First-principles data

hybrid DFT (HSE06) gives a Mo interstitial defect (Mo_i) in cubic CdTe (remark: a lower state may be missing; this method missed its lab check on levels) an E_ZPL (electron capture, initial charge +2) of 0.98 eV and a Franck–Condon relaxation energy on electron trapping by the +2 charge state of 0.65 eV.
RPBE ΔSCF on r2SCAN+rVV10 geometries gives an N atom (bonded to 2 C and Zr, and to Rh of the surface; one of 3 alike) of intact adsorbed ZrCp(NMe2)3 on uncovered (111) face of rhodium (coverage 1.01 per nm²) (remark: not checked against measurements) a core-level N 1s binding-energy shift (relative to N bonded to 2 C and Zr in gaseous ZrCp(NMe2)3, a mean over 3 such atoms, after adding the adsorbate-free surface's work function) of 0.96 eV.
r2SCAN+rVV10 predicts that the band of the O-H stretch of OH bonded to two Hf (3 modes per cell) at the reacting site before the step O-H* + O-Hf(OH)3* → (O)2Hf(OH)2* + H2O (earlier: HfCl4 binds at O-H and loses Cl as HCl, then H2O replaces the grafted group's Cl with OH, releasing HCl (three times)) on hydroxylated m-HfO2(-111) (2.3 terminal OH and 2.3 μ-OH per nm²) (1.3 nm² cell) (remark: such values missed their lab check in r2SCAN+rVV10) has an ω_harm (intensity-weighted mean) of 3751 cm⁻¹, a fundamental frequency in the Morse oscillator model of 3561 cm⁻¹ and a harmonic wavenumber after deuteration (H → D) of 2729 cm⁻¹.
hybrid DFT (HSE06) gives a Cd dopant on an Al site (Cd_Al) in α-Al2O3 (charge 0, spin 1/2, about C1 symmetry, nucleus: O with 3 Al at 1.81 to 1.93 Å and 1 Cd at 2.06 Å, 2.99 Å from the atom with the most spin) a spin-up minus spin-down p occupation in the atom's PAW sphere of 0.047 electrons.